First-principles data

| Crystal | Case | Theory | Remark | Core-level Hf 4f7/2 binding energy (from the vacuum level of the adsorbate-free surface, calibrated to one measured line) [eV] |
|---|---|---|---|---|
| aminated monoclinic HfO2(001) (bridging NH2: 3.8 nm⁻², bridging OH: 3.8 nm⁻²) | surface Hf atom (bonded to 5 O and N, and to F of the adsorbate; 1.1 Å below the adsorbate-free surface's top heavy atom; one of 2 alike) beside reacted hexafluorobutadiene (split into C4F5 (on O) and F (on Hf)), 0.95 nm⁻² coverage | PBEsol ΔSCF on r2SCAN+rVV10 geometries | its lab check passed, but had no case like this; the surface is metastable, as it has a lower form; its calibration, in a metal, may not carry over; other products may be lower; less sure for a transition metal in a compound | 20.23 |